PBEsol run on LuLaCO (No. 160), (112̄0) face, 3.6 Å film finished: EA = 2.09 eV
LDA run on low cristobalite (SiO₂), (001) face, 10.7 Å film finished: EA = 4.81 eV [experiment: SiO2 (phase not stated): electron affinity 0.9 eV]
HSE06 run on cubic BiNa₃, (110) face, 5.4 Å film finished: EA = 2.76 eV
PBEsol run on ordered Ga₀.₅Al₀.₅N (No. 160), (112̄0) face, 7.8 Å film finished: EA = 3.77 eV